{"formula": "Pd_Ta defect at a depth of 3.3 Å in N-terminated ε-TaN(10-11)", "xc": "r²SCAN+rVV10 on rescaled rev-vdW-DF2 geometries", "remark": "the same calculation in rev-vdW-DF2 missed its lab check on pure metals", "energy to replace one tantalum atom with palladium using the elemental solids as reservoirs [eV]": 3.84}
{"formula": "substitutional As at the Ti site 3.1 Å below the Si/Ti-terminated TiSi(210) surface", "case": "axes b < c < a, As relaxes off the site", "xc": "rev-vdW-DF2", "remark": "this method missed its lab check on pure metals", "ΔE for host + AsH₃(g) → host with As in place of one Ti + 3/2 H₂(g) + Ti(s) [eV]": 2.42, "segregation energy relative to the equivalent site 5.1 Å below the surface (negative if this site is favored) [eV]": -0.62}
{"formula": "H in place of one Ni atom in the top plane of the ferromagnetic Ni(111) surface", "case": "H sits at the side of the vacancy, whose formation is included", "xc": "rev-vdW-DF2", "remark": "this method missed its lab check on pure metals; metastable, as the impurity lies lower away from the site", "E_sub(H_Ni), references ½ H₂ gas and FM solid Ni [eV]": 0.67, "segregation energy relative to the equivalent site 4.0 Å below the surface (negative if this site is favored) [eV]": -0.73}
{"formula": "Zn on Ni's site in amorphous Ni55W45", "case": "mean over sites", "xc": "PBEsol on r²SCAN geometries", "remark": "not checked against measurements; a learned potential made the glass", "substitution energy relative to bulk Zn and bulk Ni [eV]": 0.33}